Calculated properties

Task: estimate the hybrid DFT (HSE06) result for the polar Pca2₁ phase of ZrO₂ with 3.12 cat.% Ce (fully relaxed, one Zr₃₁CeO₆₄ special quasirandom structure (SQS), single-domain, x_1 along the long axis and x_3 along P, with P referenced to fluorite) (remark: not checked against measurements).
Answer: piezoelectric constant d33 -1.7 pm/V, piezoelectric constant d31 -4.3 pm/V, piezoelectric constant d32 -2.5 pm/V, piezoelectric constant d15 -3.8 pm/V, piezoelectric constant d24 7.3 pm/V and piezoelectric constant d33,f of a clamped film (along c) -3.69 pm/V

Q: What does DFT (PBEsol) give for the polar Pca2₁ phase of Hf₀.₂₅Zr₀.₇₅O₂ with 3.12 cat.% Ce (fully relaxed, one Zr₂₄Hf₇CeO₆₄ special quasirandom structure (SQS), single-domain, x_1 along the long axis and x_3 along P, with P referenced to fluorite) (remark: not checked against measurements)?
A: The piezoelectric constant d33 is -2.7 pm/V, the piezoelectric constant d31 is -2.2 pm/V, the piezoelectric constant d32 is -2.8 pm/V, the piezoelectric constant d15 is -2.7 pm/V, the piezoelectric constant d24 is 9.1 pm/V and the piezoelectric constant d33,f of a clamped film (along c) is -4.33 pm/V.